Formula & Space group & Theory & Compression modulus [GPa] \\
\hline
Ni5Nb3O12 & R3, no. 146 & DFT-r2SCAN & 191 \\
RbSiF5 & P-3m1 & r2SCAN+rVV10 & 13 \\
Bi6Zr9Te16 & P-1 & r2SCAN+rVV10 & 32 \\
Y5Ge3C & P63/mcm, no. 193 & DFT-r2SCAN & 81 \\